Simulation summary

Formula, Space group, Functional, Remark, Result
rock-salt ZrC, Fm-3m, GGA-PBEsol, "metallic, and in good metals electrons carry most of the heat", Wiedemann–Franz estimate of the electron thermal conductivity in r2SCAN at 300 K 40.00 W/m·K; Debye average elastic wave velocity (vm) 5.55 km s⁻¹; max. P-wave velocity VP over all directions 8.61 km s⁻¹; speed of the slowest acoustic mode in its slowest direction 4.80 km s⁻¹; longitudinal acoustic impedance of the polycrystalline aggregate 55.9 MRayl; minimum lattice thermal conductivity at 300 K (Cahill model) 1.40 W/m·K
CaBi2, Cmcm, r²SCAN, "metallic, and in good metals electrons carry most of the heat", Wiedemann–Franz estimate of the electron thermal conductivity in PBEsol at 300 K 29.00 W/m·K; Debye average elastic wave velocity (vm) 1.61 km s⁻¹; max. P-wave velocity VP over all directions 3.15 km s⁻¹; speed of the slowest acoustic mode in its slowest direction 1.14 km s⁻¹; longitudinal acoustic impedance of the polycrystalline aggregate 22.4 MRayl; minimum lattice thermal conductivity at 300 K (Cahill model) 0.31 W/m·K